Calculated properties

Within r²SCAN+rVV10, the removal of one surface atom as SiF(g) on initially clean Si(100)-p(2×2) with buckled dimers after adsorption of 6.8 F atoms per nm² (cell area 1.18 nm²) (remark: not checked against measurements; an upper bound) is found to have an energy cost of removal at the easiest site found, with any ligands abstracted from the surface of 6.08 eV.
The etch step (*O)4Si + HF(g) + H2O(g) → (*O)3SiF + *OH + H2O(g) (HF breaking the Si-O back bond, with H2O as the proton's relay) on bare α-quartz SiO2(0001), closed by siloxane bridges (in-plane cell area of 1.44 nm²) was studied in RPBE//r²SCAN+rVV10 (remark: not checked against measurements), where its coadsorption energy E_coads of both reactant molecules (negative = bound) equals -0.25 eV and its rxn energy (sep. reactants → sep. products, best site found) equals -0.88 eV.
Within DFT-r2SCAN, the 11 O atoms (those within 4 Å of the defect) at an O vacancy (charge +2; the missing O was bonded to 1 In, 1 Ga and 1 Zn; nearest metals Zn at 2.0 Å, Ga at 2.3 Å, In at 2.5 Å, Ga at 3.1 Å and Ga at 3.3 Å) in amorphous form of InGaZnO4 (remark: not checked against measurements; a learned potential made the glass; without the cell's charged background, about 0.2 eV higher per unit of positive charge) is found to have an average defect-induced change in the initial-state O 1s binding energy of the same atoms of 0.41 eV.
aqueous [Ti(OH)(H2O)5]²⁺ (octahedral, doublet) was studied in B3LYP-D4/C-PCM with no outer waters, where its largest harmonic wavenumber equals 3825 1/cm.
Within ωB97X-D3(BJ), gaseous Ge(OH)2⁺ (doublet, cation of: dihydroxogermanium) is found to have a germanium–oxygen distance (centre to ligand) of 1.716 angstrom and an O–Ge–O angle of 110 degrees.
a free-standing (100) film of 2 cation layers cut from polar orthorhombic (Pca21) ZrO2 (polar axis c, with 2 × (O replaced by 2 F) on each face per 26 Å² cell) was studied in r²SCAN+rVV10 (remark: not checked against measurements), where its effective co-ordination number of cation layer 1, counting inwards from each face and averaging the two equals 6.6.
Within PBEsol on r²SCAN+rVV10 geometries, a freestanding Ga2O3 membrane with (010) faces and 10 cation layers, taken from the β polymorph (C2/m) (Miller indices referred to a 12.2 × 3.0 × 5.8 Å cell, 2 H2O adsorbed per 69 Å² surface cell on each side) (remark: not checked against measurements) is found to have an energy relative to the bulk β (C2/m) phase and free H2O at 0 K of 125.0 meV per cation.
Hf in place of one Ir atom 1.8 Å below the Ir(100) surface was studied in BEEF-vdW on rescaled rev-vdW-DF2 geometries (remark: the same calculation in rev-vdW-DF2 missed its lab check on pure metals; the real surface reconstructs, unlike this one), where its energy to replace one iridium atom with hafnium using the elemental solids as reservoirs equals -2.67 eV and its segregation energy relative to the equivalent site 3.8 Å below the surface (negative if this site is favored) equals -0.46 eV.
gaseous InBr2 (name: indium dibromide) was studied in B2GP-PLYP-D3(BJ)//ωB97X-D3(BJ) (remark: not checked against measurements), where its vertical ionisation energy (VIE) equals 8.68 eV, its IP_ad equals 7.81 eV, its EA (vertical) equals 2.72 eV, its adiabatic electron affinity EA_ad equals 3.32 eV and its vertical electron detachment energy of the anion equals 3.68 eV.
the gas-phase dissociation PMe2(SMe) → PMe2 + SMe was studied in r²SCAN-D4//ωB97X-D3(BJ) (remark: not checked against measurements), where its bond dissociation energy at 0 K equals 2.70 eV.
Within r²SCAN on r²SCAN+rVV10 geometries, a surface Ru atom (bonded to 6 Al and 4 Ru, and to Si and Cl of the adsorbate; 0.2 Å above the adsorbate-free surface's top heavy atom; one of 2 alike) beside reacted SiMeCl3 (split into CH3Si (on Al and Ru) and 3 × Cl (on Al and Ru)) on bare RuAl (110) substrate (adsorption density 1.00 nm⁻²) (remark: other products may be lower) is found to have an atoms-in-molecules (AIM) charge on Ru in the ground state of -1.66 e and a Bader charge of Ru with the core hole (hole charge included) of -1.51 e.
Within r²SCAN+rVV10, Si(nPr)(OMe)3 adsorbed on amorphous HfO2 with 6.7 OH per nm² (coverage 0.42 per nm², intact) (remark: one small patch, and a learned potential made the glass) is found to have a net charge of the adsorbed species by Bader partitioning of 0.00 e and an E_vac(after adsorption) − E_vac(before adsorption) of -0.26 eV.
the gas-phase reaction SbCl3(C2H4) → SbCl3 + C2H4 was studied in PBE0-D3(BJ) (remark: not checked against measurements; a ligand is only loosely held), where its BDE at 298 K equals 16.5 kJ/mol and its reaction entropy change at 298 K, 1 bar equals 113 J/(mol K).
Within r²SCAN+rVV10, a surface Ru atom (bonded to O and 9 Ru, and to C of the adsorbate; 1.0 Å below the adsorbate-free surface's top heavy atom; one of 2 alike) beside reacted AlMe3 (split into C2H6Al (on O and Ru) and CH3 (on Ru)) on O-precovered Ru(0001) (0.25 ML, hcp sites, 2×2) (adsorption density 0.99 nm⁻²) (remark: other products may be lower) is found to have a bonded Ru–O distance of 2.05 angstrom, a minimum Ru–Ru bond length of 2.56 angstrom, a longest Ru–Ru bond length of 2.88 angstrom and a substrate–adsorbate bond distance d(Ru–C) of 2.24 angstrom.
Within r²SCAN+rVV10, one HF molecule in porous organosilicate glass (SiCOH) with two methyl groups to three Si (modelled as Si27C18O45H54) (at one cell's bottleneck, centred 2.56 Å from the nearest atom of the undisturbed glass, closest contact H to H 1.92 Å, at the transition state) (remark: the glass is a bond-switching model; a lower path may be missing) is found to have a highest harmonic frequency from the guest-only partial Hessian of 3960 1/cm, a harmonic wavenumber ν̃ of the 2nd highest guest mode in a rigid glass matrix of 300 1/cm, a harmonic vibrational frequency of the guest's 3rd highest mode with the glass atoms frozen of 250 1/cm, a harmonic wavenumber ν̃ of the 4th highest guest mode in a rigid glass matrix of 80 1/cm and a harmonic wavenumber ν̃ of the 5th highest guest mode in a rigid glass matrix of 60 1/cm.
Within ωB97M-V//ωB97X-D3(BJ), dissociative electron attachment to gas-phase BaI2 yielding BaI⁻ + I (remark: not checked against measurements) is found to have a 0 K thermochemical limit for the reaction of 2.69 eV.